Calculated properties

ωB97X-D3(BJ) predicts that gaseous InCl3(OMe2)⁻ (doublet, anion of: trichloro(dimethyl ether)indium) has a widest angle at indium between In–Cl and In–O bonds of 82 °.